Within r2SCAN+rVV10, C16H12N6O6 (space group P21/c) is found to have a dNN(H–O) of 0.98 Å, a dNN(C–H) of 1.08 Å, a dNN(H–N) of 1.09 Å, a dNN(C–N) of 1.16 Å, a dNN(C–O) of 1.23 Å and a first-neighbor distance r(C–C) of 1.38 Å.

Within r²SCAN, MgTa5C6 (space group C2/m) is found to have a dNN(Ta–C) of 2.21 Å and a dNN(Mg–C) of 2.24 Å.